Computed values

formula  functional  remark  result  expt.
body-centered cubic Li(111)/rhombohedral Ca$_2$PI(0001) interface  r²SCAN+rVV10  this method failed a lab check: work of separation  interfacial work of separation 0.429 J m⁻²  -
C54 RuAl$_2$(001)/hexagonal MoTe$_2$(0001) interface  r²SCAN+rVV10  -  interfacial work of separation 0.873 J m⁻²; shortest nearest-neighbor distance across the interface 2.71 angstrom; interfacial dipole 0.200 eV  -
chalcopyrite MgGeP$_2$(100) with a cubic GaP(110) overlayer  r²SCAN+rVV10 with HSE06 band edges  -  band offset VBM(GaP) − VBM(MgGeP$_2$) 0.0347 eV; band offset CBM(GaP) − CBM(MgGeP$_2$) 0.162 eV  -
hexagonal NiAs(10$\bar{1}$0)/orthorhombic Ba$_2$ZnAs$_2$(010) interface  r²SCAN+rVV10  -  shortest nearest-neighbor distance across the interface 3.10 angstrom; interfacial dipole 2.20 eV  -
rhombohedral Sb$_2$TeSe$_2$(0001)/hexagonal MoTe$_2$(0001) interface, lattice match 2  r²SCAN+rVV10  -  interfacial work of separation 0.290 J m⁻²; shortest nearest-neighbor distance across the interface 3.78 angstrom  -
Si(001)/Be interface  r²SCAN with HSE06 band edges  -  n-type Schottky barrier height 0.563 eV; p-type Schottky barrier height 0.556 eV  Be on Si: Schottky barrier for electrons 0.75 eV (lightly doped n-type, diode saturation current), Schottky barrier for holes 0.56 eV (p-type)
rhombohedral BaSiF$_6$(11$\bar{2}$0) with a B1 HoN(100) overlayer  r²SCAN+rVV10 with HSE06 band edges  4f levels left out  band offset VBM(HoN) − VBM(BaSiF$_6$) 6.70 eV; band offset CBM(HoN) − CBM(BaSiF$_6$) -2.78 eV  -
body-centered cubic Na(110)/tetragonal Mo$_5$Ge$_3$(101) interface, lattice match 2  r²SCAN+rVV10  -  interfacial work of separation 1.39 J m⁻²; shortest nearest-neighbor distance across the interface 2.87 angstrom; V$_{CPD}$ -1.54 eV  -